Calculated properties

1. MgTaO3 [Pnma]: r2SCAN meta-GGA density 7.64 g/cm³, energy above competing phases 19 meV/atom, cohesive energy 6.61 eV/atom
2. ScIr6SnB [F-43m]: r2SCAN meta-GGA density 16.96 g/cm³, energy above competing phases 30 meV/atom, cohesive energy 6.73 eV/atom, states at Fermi level 0.31 per eV per atom
3. Nb4Si3 [Pnma]: r2SCAN meta-GGA density 6.83 g/cm³, energy above competing phases 39 meV/atom, cohesive energy 6.34 eV/atom, states at Fermi level 0.57 per eV per atom
4. MoSeF7 [P-1]: r2SCAN+U+rVV10 density 3.69 g/cm³, energy above competing phases 30 meV/atom
5. Fe3Co4Al [P4/mmm]: r2SCAN meta-GGA density 7.81 g/cm³, energy above competing phases -2 meV/atom, cohesive energy 4.87 eV/atom, states at Fermi level 0.18 per eV per atom
6. Ir3BSb [C2]: r2SCAN+rVV10 density 16.02 g/cm³, energy above competing phases 79 meV/atom, cohesive energy 6.54 eV/atom, states at Fermi level 0.34 per eV per atom
7. Mo6FeCo2B6 [Immm]: r2SCAN meta-GGA density 8.83 g/cm³, energy above competing phases 27 meV/atom, cohesive energy 6.11 eV/atom, states at Fermi level 0.46 per eV per atom
8. Hg7BeSe8 [P-42m]: r2SCAN+rVV10 density 7.82 g/cm³, cohesive energy 2.22 eV/atom, states at Fermi level 0.003 per eV per atom
9. Li9Fe6V(PO4)8 [Pm]: r2SCAN+U density 3.49 g/cm³, energy above competing phases 4 meV/atom
10. CuGe2O5 [P2/m]: r2SCAN meta-GGA density 6.23 g/cm³, energy above competing phases 26 meV/atom, cohesive energy 4.76 eV/atom
11. V3O5 [P2/c]: r2SCAN+U density 4.69 g/cm³, energy above competing phases -12 meV/atom; vs expt.: density 4.73 g/cm³
12. Ti4CoIr [I4_1md]: r2SCAN meta-GGA density 7.94 g/cm³, energy above competing phases 71 meV/atom, cohesive energy 5.57 eV/atom, states at Fermi level 0.74 per eV per atom
13. NaCr3Se5 [Cmcm]: r2SCAN meta-GGA density 5.21 g/cm³, energy above competing phases 99 meV/atom, cohesive energy 3.54 eV/atom, states at Fermi level 0.26 per eV per atom
14. InRuO3 [P31c]: r2SCAN meta-GGA density 7.51 g/cm³, energy above competing phases 150 meV/atom, cohesive energy 4.76 eV/atom, states at Fermi level 0.05 per eV per atom
15. Cu4O3(O2) [C2/c]: r2SCAN+U density 6.07 g/cm³, energy above competing phases 83 meV/atom
16. Be4SnS4 [Pm]: r2SCAN+rVV10 density 3.23 g/cm³, energy above competing phases 202 meV/atom, cohesive energy 4.38 eV/atom, states at Fermi level 0.09 per eV per atom